Computed values

double perovskite MoNiBa₂O₆ by AM05 → calculated energy gap 0.52 eV
Cu₂SiTe₃ in Cm by r²SCAN → calculated energy gap 0.00 eV
ZnBaGe in P6₃/mmc by PBEsol+D3(BJ) → calculated energy gap 0.00 eV
K2NaNbSe4 in I-42m by TASK → calculated energy gap 2.44 eV
Mo₂TaC in P6₃/mmc by HSE03 → calculated energy gap 0.00 eV
GaZnMg₄, thin (110)-oriented layer, ≈12 Å thick, Ga → In substitution at the outermost Ga sites by HSE → calculated energy gap 0.00 eV
BiPbK in P6₃mc, (112̄0) surface, d_slab = 9.3 Å by DFT-LDA → calculated energy gap 0.00 eV
CuHf₄P in P4/mcc, (101) surface, d_slab = 6.0 Å by HSE → calculated energy gap 0.00 eV
RuCa₄O₆ in R3̄c by v2-sregTM → calculated energy gap 0.00 eV
NiZnAl4 in I41/amd, (110) surface, 8.2 Å film by BEEF-vdW → calculated energy gap 0.00 eV
VCsSSe₂ in P1̄, (010) surface, d_slab = 19.7 Å by GGA-PBEsol → calculated energy gap 0.00 eV
ordered Hg₀.₅Zn₀.₅S, thin (100)-oriented layer, thickness ≈ 10 Å, indices referred to the ordered cell by HSE → calculated energy gap 2.31 eV